At the LAK ΔSCF on r²SCAN geometries level, a Ga atom (neighbours O at 1.83, 1.87 and 1.88 Å; H at 1.62 Å; nearest metal Ga at 2.97 Å; 1.62 Å from the defect) at an O vacancy holding one H (charge -1; as H on metal; the missing O was bonded to 1 In, 1 Ga and 2 Zn; nearest metals Ga at 1.9 Å, Zn at 2.0 Å, In at 2.2 Å, Zn at 2.7 Å and Ga at 3.5 Å) in underdense amorphous InGaZnO4 of density 5.53 g/cm³ (remark: not checked against measurements; a learned potential made the glass; it may ionize in a larger cell; metals trap two of the electrons, and in HSE06 such forms are almost never as stable as charge +1; without the cell's charged background, about 0.2 eV higher per unit of positive charge) shows a Ga 2p core-level shift (CLS) from the mean Ga binding energy in the pristine film of 0.23 eV.